Computed values

diffusion of Si along the Rh(111)–α-Al₂O₃(0001) coincidence boundary, Al₂O₃ being Al-terminated, matched at 3:1 surface cells, rotated by 30°, Al2O3 strained by -2.2% and -2.2% by DFT (r2SCAN) (remark: this method missed its lab check; an idealized interface; the cell's two interfaces act on each other across the thin layer) => migration barrier of the Si_Rh–V_Rh complex in the [1̄01] direction 1.09 eV, migration barrier of the Si_Rh–V_Rh complex in the [12̄1] direction 1.09 eV, activation energy for migration of the Si interstitial or interstitialcy along [1̄01] 2.38 eV, activation energy for migration of the Si interstitial or interstitialcy along [12̄1] 2.38 eV
initially adsorbate-free p(2×2) asymmetric-dimer Si(100) slab with Cl added at an areal density of 10.2 nm⁻², one impact of a neutral 35 eV Ar atom, incident along the normal, aimed at a point 0.1 Å from the middle of the widest gap between the top atoms, on a line that passes 0.29 Å from Cl 1.1 Å below the top and 0.60 Å from Si 3.0 Å below the top, slab at 0 K by r2SCAN+rVV10 on r2SCAN geometries (remark: not checked against measurements; one trajectory, not a mean) => E(relaxed slab) + E(departed species at rest) − E(initial slab) − E(free projectile) 5.71 eV
rutile germanium oxide in P4₂/mnm, Al interstitial, charge +3, no free-carrier scattering, 1e20 defects/cm³ by PBEsol (partly with r2SCAN force constants) + T-matrix and Boltzmann transport (remark: the same calculation in r2SCAN missed its lab check on dopants that give free carriers; the defect's scattering is probably a little low) => mean phonon-defect scattering rate τ⁻¹ at 1.5 THz from the force-constant perturbation VK alone 4.4 ns⁻¹, mean phonon-defect scattering rate τ⁻¹ at 2 THz from the force-constant perturbation VK alone 15 ns⁻¹, mean phonon-defect scattering rate τ⁻¹ at 3 THz from the force-constant perturbation VK alone 91 ns⁻¹, mean phonon-defect scattering rate τ⁻¹ at 4 THz from the force-constant perturbation VK alone 250 ns⁻¹, mean phonon-defect scattering rate τ⁻¹ at 6 THz from the force-constant perturbation VK alone 160 ns⁻¹, mean phonon-defect scattering rate τ⁻¹ at 8 THz from the force-constant perturbation VK alone 150 ns⁻¹
short-circuited TiN(111)/ZrO₂(001)/TiN(111) capacitor with a polar Pca2_1 film and Ti-terminated electrodes, 8 cation planes thick, rock-salt TiN strained to fit the film, abrupt single-domain model, polarization counted from cubic fluorite, with 1/2 O removed and 1/2 F added for each outermost cation at its top interface, at the top electrode by spin-polarized r2SCAN+rVV10 on geometries relaxed without spin (remark: the same calculation in r2SCAN+rVV10 missed its lab check; a band edge is near the Fermi level in r2SCAN+rVV10, so carriers may spill into the film; electrons in the film probably pin an interface's barrier; includes any change in the interface's bonding) => change in electron Schottky barrier height on polarization reversal (P away from minus toward the electrode) 0.08 eV
the transition state in the aqueous cleavage of the Sc-N bond of Sc(OH)F(H2O)-NHSc(OH)2(H2O) (a cluster model of ScN) by water, 3 further explicit waters, in pure water, hydrolysis; at this point: Sc-N breaks and H transfer by ωB97M-V/SMD//B3LYP-D4 => Wiberg bond index (WBI) for the Sc-N bond to the departing group 0.13, intrinsic atomic orbital (IAO) charge on the Sc center 1.42 e, IAO atomic charge on the departing N atom -0.96 e
N replacing O near the interface of an amorphous Al₂O₃ layer on amorphous InGa₃Zn₂O₈, 1.1 Å into the amorphous InGa3Zn2O8 from interface 1, at a site bonded to 2 Ga + 1 In by DFT (r2SCAN) (remark: one site in one model; the glass itself may hold the carrier; includes a wider rearrangement of the stack; not converged with the cell's size; the same calculation in HSE06 missed its lab check) => Et − Ev (+3/+2), a-InGa₃Zn₂O₈ 1.09 eV, Et − Ev (+2/-1), a-InGa₃Zn₂O₈ 1.17 eV
amorphous In-Ga-O with In:Ga = 3:1, O atom (bonded to 2 In and 1 Ga; 3.89 Å from the defect) at an O vacancy (charge +2; the missing O was bonded to 2 In and 2 Ga; nearest metals Ga at 2.3 Å, In at 2.3 Å, Ga at 2.4 Å, In at 2.6 Å and Ga at 3.4 Å) by DFT (r2SCAN) (remark: not checked against measurements; a learned potential made the glass; includes a lasting rearrangement of the glass; without the cell's charged background, about 0.2 eV higher per unit of positive charge; with the core hole its sign may differ) => initial-state contribution to the O 1s binding energy shift from the average over O atoms in the defect-free film 0.11 eV, initial-state chemical shift of the O 1s XPS binding energy from the same atom's defect-free value 0.18 eV
Zn2SnO4 (P4122) with Ce on 6.25% of the Zn sites (1.5×10²¹ cm⁻³), periodic array of neutral dopants, site beside 4 O, at the undoped r2SCAN lattice, site symmetry 2, no spin-orbit coupling by TASK on r2SCAN geometries (remark: not checked against measurements) => folding-corrected band slope dE/dk at the Fermi surface relative to the undoped band's 0.97, unfolded spectral weight at the Fermi wave vector kF 88 %, Ce contribution to the band at the Fermi level 4.0 %, pre-doping band weight on the replaced atom at EF 1.8 %
cubic In₂O₃ (space group Ia-3) in which Bi replaces 1.56% of the In atoms (4.8×10²⁰ cm⁻³), periodic array of neutral dopants, site beside 6 O, at the undoped r2SCAN lattice, site symmetry -3, no spin-orbit coupling by TASK on r2SCAN geometries (remark: not checked against measurements; another form is close in energy, and other methods may prefer it; other states lie between the host-like edges) => computed doped-minus-undoped band gap difference using the host-like band edges 0.177 eV
the aqueous cleavage of the Si-N bond of SiCl(OH)2-NHSiH3 (a cluster model of nitride with leftover Cl) by H2PO4⁻, 3 further explicit waters, etchant at 1 mol/L, associative path by ωB97M-V/C-PCM//B3LYP-D4 (remark: this method missed its lab check; the change with temperature is unreliable; ωB97M-V's Si-N barriers are far below those from measured etch rates) => log10 of the pseudo-first-order Eyring rate constant per bond in s⁻¹ at 80 °C and 1 mol/L etchant 7.5, log10 of the pseudo-first-order Eyring rate constant per bond in s⁻¹ at 160 °C and 1 mol/L etchant 6.5
gas-phase oxidative addition Ru(acac)2(CO) + CH3CH2I → Ru(C2H5)(acac)2I(CO), acac: acetylacetonate by ωB97X-D3(BJ) (remark: the path may end in a higher isomer of the product) => C···I distance for the cleaved bond in the product 4.35 Å, product Mayer bond order for the broken carbon–iodine bond 0.00, product Ru-C bond length (bond formed by the reaction) 2.23 Å, Mayer bond order of the new Ru-C bond in the product 0.77, product Ru-I bond length (bond formed by the reaction) 2.66 Å, Mayer bond order of the new Ru-I bond in the product 0.94
Nb4N3 in I4/mmm, Au migration by the vacancy mechanism, on Nb's site, paired with a vacancy of Nb by DFT (r2SCAN) => Bader charge on Au at the saddle point -0.47 e, Au magnetic moment at the saddle point 0 μ_B, saddle-point relaxation volume 3.9 Å³, closest Au-N contact in the saddle-point configuration 2.47 Å, closest Au-Nb contact in the saddle-point configuration 2.65 Å
AlH₂(CH₂CHCH₂)(ads) → AlH(CH₂CHCH₂)(ads) + H(ads) on Al-terminated Ni₂Al₃(101̄1) by RPBE//rev-vdW-DF2 (remark: the barrier may be too low, as DFT didn't follow the whole path) => forward barrier Ea,fwd, referenced to the adsorbed reactant 0.56 eV, transition-state energy referenced to the vapour-phase reactant -1.22 eV
added Ir atom in a-Y₂Si₂O₇, charge -1, Fermi level at mid-gap, mean over cells' lowest sites by r2SCAN+rVV10 on r2SCAN geometries (remark: not checked against measurements; a learned potential made the glass; the glass settled further in some cells) => solution energy with bulk iridium as the reference state 4.47 eV, dissolution energy with respect to a free Ir atom -3.11 eV
cubic GaP (gallium(III) phosphide) in F4̄3m, interstitial Ni at the Ga core of the Lomer edge dislocation, Burgers vector 1/2⟨110⟩, line along ⟨110⟩, glide plane (001), core structure: 5/7 ring, one defect per 15.4 Å of line by HSE06 on r2SCAN geometries (remark: the same calculation in r2SCAN missed its lab check in Si; includes the potential of a charged line, which depends on the cell; the crystal between the cell's cores is strongly sheared) => binding energy to the dislocation (positive = attractive) for a mid-gap Fermi level, charge state +1 at the core and 0 in the bulk 0.69 eV, defect–dislocation interaction energy at defect charge q = +1, with attraction counted as positive 1.11 eV
amorphous In-Ga-Zn oxide (In:Ga:Zn = 2:1:3), Zn atom (neighbours O at 1.96, 2.04, 2.04 and 2.05 Å; nearest metal In at 3.07 Å; 2.5 Å from the defect) at interstitial H (charge +1; as a hydroxyl; nearest metals Zn at 2.5 Å, Zn at 2.5 Å, Zn at 2.6 Å, In at 2.7 Å and In at 3.2 Å) by LAK on r2SCAN geometries (remark: such values missed their lab check; a learned potential made the glass; includes a lasting rearrangement of the glass) => electric quadrupole interaction constant C_Q(⁶⁷Zn) -15.7 MHz, ηQ 0.53
rock-salt TaC in Fm-3m, F migration by the interstitial mechanism, path: the lowest for long-range travel by DFT (PBEsol) (remark: not checked against measurements) => migration energy Em at ΔV/V0 = -1.5% (hydrostatic) 1.332 eV, migration energy Em at ΔV/V0 = +1.5% (hydrostatic) 1.256 eV, migration energy at -2% biaxial strain in the (001) plane for the most favorable orientation 1.419 eV, migration energy at +2% biaxial strain in the (001) plane for the most favorable orientation 1.292 eV, Em under [100] uniaxial stress at -1% strain (most favourable orientation) 1.353 eV, Em under [100] uniaxial stress at +1% strain (most favourable orientation) 1.294 eV
the gas-phase silylation Ni(acac)2 + SiH2Cl2 → Ni(SiHCl2)(acac) + Hacac, Hacac: acetylacetone (enol), acac: acetylacetonate by ωB97X-D3(BJ) (remark: a ground state's spin is unsure) => entropy change from separated reactants to the triplet-path TS at 298 K and 1 bar -176.1 J/(mol K), ZPE term in the triplet-channel enthalpy barrier referenced to infinitely separated reactants -4.8 kJ mol⁻¹
amorphous InGaZnO_x (In/Ga/Zn molar ratio 3/1/2), In atom (bonded to 6 O; 3.05 Å from the defect) at an O vacancy with one H 3.6 Å away (charge -1; as H on metal; the missing O was bonded to 3 In and 1 Ga; the metals nearest to the vacant site are Zn at 1.5 Å, Ga at 1.6 Å, In at 2.5 Å, Zn at 2.8 Å and Zn at 3.5 Å) by LAK on r2SCAN geometries (remark: such values missed their lab check, which had only other elements; a learned potential made the glass; it may ionize in a larger cell; metals trap two of the electrons, and in HSE06 such forms are almost never as stable as charge +1) => ¹¹⁵In quadrupolar coupling constant C_Q 261 MHz
amorphous In-Ga-Zn oxide (In:Ga:Zn = 1:4:1), Ga atom (bonded to 5 O at 1.88 to 2.06 Å), defect-free, quenched sample 3 by DFT (r2SCAN) (remark: such values missed their lab check; a learned potential made the glass) => ⁷¹Ga quadrupolar coupling constant C_Q -18.7 MHz, ηQ 0.82
4H-silicon carbide, Ru interstitial, 4H polytype, charge +1, spin 1/2, about Cs symmetry by r2SCAN on HSE06 geometries => net unpaired spin on all carbon atoms combined 0.18 electrons, net unpaired spin on all ruthenium atoms combined 0.51 electrons, net unpaired spin on all silicon atoms combined 0.31 electrons
Co in P63/mmc, He migration by the interstitial mechanism, ferromagnetic by r2SCAN on rescaled RPBE geometries (remark: not checked against measurements; this functional tends to overestimate metals' moments) => diffusion barrier along [001] without ZPE correction 0.11 eV, migration barrier for diffusion along [001] (with zero-point energy from RPBE) 0.06 eV
Si diffusion in bulk hcp Ru by DFT (PBEsol) (remark: the same calculation in r2SCAN missed its lab check) => Ea (diffusion, incl. any defect formation) 4.62 eV
amorphous InGaZnO_x (In/Ga/Zn molar ratio 2/3/1), Ga atom (neighbours O at 1.82, 1.83, 1.85 and 1.93 Å; nearest metal In at 3.03 Å; 2.91 Å from the defect) at interstitial H (charge +1; as a hydroxyl; nearest metals Ga at 2.4 Å, Ga at 2.5 Å, Ga at 2.9 Å, Ga at 2.9 Å and In at 3.4 Å) by DFT (r2SCAN) (remark: such values missed their lab check; a learned potential made the glass) => ⁷¹Ga quadrupolar coupling constant C_Q 19.2 MHz, ηQ 0.18
parallel-plate capacitor of wurtzite-type Al₀.₆₇Sc₀.₃₃N(0001) with both Pt(111) plates grounded, 8 cation planes thick, ordered alloy with zigzag chains of the rarer cation, fcc Pt strained to fit the film, abrupt single-domain model, with Mo in place of the metal of the electrode's first plane at its top interface, at the top electrode by TASK on r2SCAN+rVV10 geometries (remark: the same calculation in r2SCAN+rVV10 missed its lab check; an electrode reconstructed; includes any change in the interface's bonding) => change in electron Schottky barrier height on polarization reversal (P away from minus toward the electrode) -0.77 eV
the product complex of the gas-phase ligand exchange PtH2F4 + BH3 → PtH3F3 + BH2F, singlet by ωB97X-D3(BJ) => entropy relative to the separated reactants at 298 K and 1 bar -141.4 J/(mol K), Pt–B distance for the extra bond between the two reactants 2.49 Å, Mayer bond order of the additional Pt–B bond between the two reactants 0.27, total Hirshfeld charge of the reactant 1 fragment -0.11 e
diamond(111) fully terminated by H, one H per top-layer C atom, ordered monolayer of the alkene C20H40 (C-H* + R-CH=CH2 → C-CH2CH2R*, R = octadecyl), 3.65 molecules per nm², 1 per cell by rev-vdW-DF2 (remark: this kind of calculation missed its lab check; such changes were mostly too negative) => coating-induced work function change Δφ from the vacuum level shift under flat-band conditions -0.39 eV
zinc blende SiGe in F4̄3m, Co replacing Si, an ordered alloy, charge -1, spin 1, about Cs symmetry, nucleus: Si with 4 Ge at 2.39 to 2.41 Å, 3.92 Å from the atom with the most spin, mean of 2 alike by hybrid DFT (HSE06) (remark: the isotropic part lacks core polarization) => isotropic hyperfine constant a(²⁹Si) -8.13 MHz, anisotropic HF interaction constant b for ²⁹Si (defined by A∥ = a + 2b) -0.79 MHz
MgO (magnesia), Na replacing Mg, charge 0, spin 1/2, about Cs symmetry, nucleus: O with 5 Mg at 2.02 to 2.12 Å and 1 Na at 2.21 Å, 3.09 Å from the atom with the most spin, mean of 2 alike by PBEsol on HSE06 geometries (remark: HSE06, which gave the structure, may spread the hole too far; its structure isn't quite that of the measured centre) => ¹⁷O hyperfine coupling (Axx + Ayy + Azz)/3 -0.99 MHz, anisotropic ¹⁷O hyperfine coupling constant b (A∥ = a + 2b) -5.83 MHz, ¹⁷O quadrupolar coupling constant CQ 1.47 MHz, Voronoi atomic spin population ρ 0.039 electrons
antipolar Pbca phase of HfO₂ with Y and P substituted on 9.38% and 9.38% of the cation sites, respectively, stress-free, one quasi-random Hf26Y3P3O64 cell by DFT (PBEsol) (remark: not checked against measurements) => smallest pseudocubic lattice constant 5.053 Å, intermediate edge length of the pseudocubic cell 5.107 Å, maximum pseudocubic lattice parameter 5.230 Å
gas-phase dissociative electron capture by AlCl₂(hmds) giving neutral AlCl₂ and the hexamethyldisilazide anion, hmds: bis(trimethylsilyl)amido by PBE0-D3(BJ)//ωB97X-D3(BJ) (remark: not checked against measurements) => thermodynamic threshold energy at 0 K 2.26 eV
low-cristobalite SiO₂(101) carrying 4.9 single (Q³) SiOH groups per 100 Å², reaction O-ZrI3* + H2O → O-ZrI2(OH)* + HI (co-reactant's ligand exchange; following O-H* + ZrI4 → O-ZrI3* + HI; the grafted Zr is bonded to one O and one OH of the surface), 1.63 nm² cell by transition-state theory on rev-vdW-DF2//r2SCAN+rVV10 (remark: r2SCAN+rVV10 missed its lab check on barriers) => log10 of the gas-surface reaction rate per available site (s⁻¹) at a reactant partial pressure of 1 Torr and 200 °C 2.9, log10 of the gas-surface reaction rate per available site (s⁻¹) at a reactant partial pressure of 1 Torr and 300 °C 2.7, log10 of the gas-surface reaction rate per available site (s⁻¹) at a reactant partial pressure of 1 Torr and 400 °C 2.6, base-10 log of the elementary-step rate constant, in s⁻¹, from the adsorbed initial state at 100 °C 1.5, base-10 log of the elementary-step rate constant, in s⁻¹, from the adsorbed initial state at 200 °C 3.8, base-10 log of the elementary-step rate constant, in s⁻¹, from the adsorbed initial state at 300 °C 5.3